Task: estimate the HSE12 result for the (010) surface plane of orthorhombic ordered GaP₀.₂Sb₀.₈ in Imm2, no. 44 (film 10.6 angstroms in thickness).
Answer: calculated E_g^dir 1.449 eV

Q: What does r2SCAN give for a neutral interstitial hydrogen atom in trigonal CoPbO₆At in P312, no. 149 (27-atom host supercell, chemical potentials taken from the elemental phases)?
A: The E_f is 2.41 eV.